Computed values

According to harmonic transition-state theory on r2SCAN+rVV10//rev-vdW-DF2, the reaction HI* + O* → OH* + I* on Si-terminated NbSi2(10-12) (remark: the same calculation in rev-vdW-DF2 missed its lab check on barriers; the surface itself rearranges) has a 200 °C forward rate constant per site at unit coverages, log10(k/s⁻¹) of 11.5, a 300 °C forward rate constant per site at unit coverages, log10(k/s⁻¹) of 11.6, a 400 °C forward rate constant per site at unit coverages, log10(k/s⁻¹) of 11.7 and a log10 k<sub>b</sub> (s⁻¹ per site, unit coverages) at 300 °C of 1.6. At the DFT-PBEsol level, a Hf adatom on Cu(100) (remark: the same calculation in r2SCAN+rVV10 missed its lab check on metal adatoms) shows an E<sub>ads</sub> (vs. isolated atom, negative = bound) of -5.263 eV. At the DFT-r2SCAN level, Al-doped polar orthorhombic ZrO<sub>2</sub> (Pca2₁) with Al on 6.25% of cation sites and charge-compensating vacancies on 1.56% of O sites (uniform cation-plane-crossing switching path through Pbcm (oxygen crosses), (001) film, ε<sub>biax</sub> = +1%, one quasirandom Zr<sub>30</sub>Al<sub>2</sub>O<sub>63</sub> cell) (remark: not checked against measurements) shows a ferroelectric switching barrier of 160.2 meV per formula unit, an energy of the polarization-reversed state with respect to the starting state, for a fixed dopant arrangement of 13.9 meV per formula unit and a switched charge density along c divided by two (P<sub>s</sub>) of 76.5 μC/cm2. According to ωB97M-V/SMD//B3LYP-D4, Si-O hydrolysis aided by H2NCH2CH2NH2 (aqueous, SiO<sub>2</sub> modeled as the cluster SiF<sub>3</sub>-OSiH<sub>3</sub>) (associative attack at 1 molar etchant, with 3 more water molecules included explicitly) (remark: this method missed its lab check) has an electronic energy of the entrance-channel complex relative to the separated-reactant asymptote of -22.1 kJ mol⁻¹, an electronic energy of the first intermediate (adduct) relative to the separated reactants of -127.1 kJ mol⁻¹, an electronic energy of the second transition state relative to the separated reactants (Si-O forms and H transfer) of -81.6 kJ/mol, an electronic energy ΔE of intermediate 2 (adduct) referenced to the free reactants of -130.4 kJ mol⁻¹, a TS3 electronic energy referenced to the free reactants (Si-O bond-breaking and H-transfer step) of -91.8 kJ mol⁻¹ and an electronic energy of the product complex relative to the isolated reactants of -123.7 kJ mol⁻¹. At the rev-vdW-DF2 on r2SCAN+rVV10 geometries level, one N2 molecule in amorphous SiBCN with 8% H (modelled as Si28B24N54C8H10) (remark: not checked against measurements; the glass is a bond-switching model; for the intact gas, which may also react with the glass; in some cells counted from a lower form of the glass, or what the saddle joins is unconfirmed, or the top is approximate, as no saddle converged) shows a 5-cell median of the bottleneck energy on the easiest diffusion path through the glass, relative to the most stable site of 1.75 eV. At the r2SCAN+rVV10 on rescaled PBEsol geometries level, the step running along the [001] direction on the (110) facet of Ta (tantalum) (Im-3m) (non-reconstructed (320) vicinal slab, 1 ML step height, 11.6 Å terrace width) (remark: this method missed its lab check) shows an E<sub>step</sub> per period along the step of 459 meV and a ledge energy per unit length of 139.1 meV/Å. At the LAK on r2SCAN geometries level, a Ga atom (neighbours O at 1.83, 1.89, 1.93, 2.02 and 2.07 Å; nearest metal Ga at 2.90 Å; 5.22 Å from the defect) at an O vacancy (charge +1; the missing O was bonded to 3 Ga; nearest metals Ga at 1.9 Å, Ga at 2.3 Å, Ga at 2.5 Å, Ga at 2.7 Å and Ga at 2.9 Å) in amorphous-phase Ga<sub>2</sub>O<sub>3</sub> (remark: not checked against measurements; a learned potential made the glass; the structure isn't a minimum in HSE06; the isotropic part lacks core polarization; this form is never the stable one in HSE06) shows an A<sub>iso</sub>(⁶⁹Ga) of 46.6 MHz, a smallest-magnitude principal component of the ⁶⁹Ga HFC tensor of 45.5 MHz, a ⁶⁹Ga hyperfine tensor eigenvalue of second-largest magnitude of 45.7 MHz and a largest-magnitude ⁶⁹Ga A-tensor principal component of 48.7 MHz. According to HSE06 ΔSCF on r2SCAN+rVV10 geometries, a Br atom (bonded to 3 F, and to O of the surface) of intact adsorbed BrF3 on hydroxylated α-Al<sub>2</sub>O<sub>3</sub> (0001) facet with bridge-bonded OH at a surface concentration of 15.3/nm² (surface coverage 0.73 nm⁻²) (remark: not checked against measurements; less sure, as electrons probably drifted into a level that the hole pulls down) has a Br 3d5/2 chemical shift referenced to the bromine atom bonded to 3 F in the free BrF<sub>3</sub> molecule of -3.70 eV.